Calculated properties

Crystal  System  Theory  Remark  Defect charge stable across the Si bandgap [e]
vacant Si site near the boundary between SiO2 and a Si(110) substrate  1.0 Å into Si from interface 1, site bonded to 1 O and 3 Si  r²SCAN  one site in one model; shallow levels aren't counted; includes a wider rearrangement of the stack  0.00